(101)-oriented alpha-cristobalite SiO₂ with a silanol number of 4.9 OH/nm2 (all single silanols), reaction Sn-O-H* + SiMe3(NMe2) → Sn-O-SiMe3* + HNMe2 (next cycle's ligand exchange; following O-H* + SnCl4 → O-SnCl3* + HCl and then O-SnCl3* + H2O → O-SnCl2(OH)* + HCl and then O-SnCl2(OH)* + H2O → O-SnCl(OH)2* + HCl and then O-SnCl(OH)2* + H2O → O-Sn(OH)3* + HCl; the grafted Sn is bonded to one O and one OH of the surface), lateral cell size 1.63 nm² by r2SCAN+rVV10 (remark: the reference surface relaxed to a lower form; the starting fragment isn't quite the equation's) => final-state Si–O bond length (new bond) 1.73 angstrom